First-principles data

[GAM] SbSeCl in P63mc, #186, free-standing 2D crystal, 1 monolayer (remark: doubtful): conduction band minimum below the vacuum level = 5.2 eV